Computed values

crystal; space group; case; method; remark; surface energy [J/m2]
Cd3HgSeTe3(010) surface; Cm; 4.5 Å slab; PET-OMAD-S (machine-learned potential); -; 0.20
IrInO4(110) surface; I41md; 9.3 Å slab; optB88-vdW; doubtful: it includes the strain energy of another functional's geometry; 1.29
SrLa4Te5(100) surface; I4/mmm; 4.5 Å slab; GGA-PBEsol; -; 0.77
Mg3Hf2(11-20) surface; R-3m; 9.5 Å slab; GGA-PBEsol; -; 1.33
Co4NiAl3(11-20) surface; R3m; 6.5 Å slab; GGA-PBEsol; -; 1.95
NbMo6(10-10) surface; R-3; 6.8 Å slab; MACE-MPA-0 (machine-learned potential); -; 2.96
Y3Ge2(101) surface; P4/mbm; 5.5 Å slab; r²SCAN; -; 1.44
half-Heusler TiNiGe(110) surface; -; 7.9 Å slab; GGA-PBEsol; -; 2.44
Eu2O2S(11-20) surface; P-3m1; 7.7 Å slab; GGA-PBEsol; -; 1.03
TaSn2(11-20) surface; P6222; 11.6 Å slab; HSE06; doubtful: it includes the strain energy of another functional's geometry; 1.28
Ni5Si(10-10) surface; P-62m; 11.0 Å slab; r2SCAN+rVV10; doubtful: it includes the strain energy of another functional's geometry; 2.97
Ir2Ni5Ga(110) surface; Fmmm; 8.3 Å slab; SevenNet-l3i5 (machine-learned potential); -; 2.10
YScInN3; Pmmn; (010) surface, 11.8 Å film; LAK; doubtful: it includes the strain energy of another functional's geometry; 0.90
ScTiIr(10-10) surface; P-62m; 15.0 Å slab; LDA; doubtful: it includes the strain energy of another functional's geometry; 2.48
Sr2PdGa3(11-20) surface; P-6m2; 6.5 Å slab; r²SCAN; -; 0.94
La2AsBi; R-3m; (11-20) surface, 8.9 Å film; BEEF-vdW; doubtful: it includes the strain energy of another functional's geometry; 0.94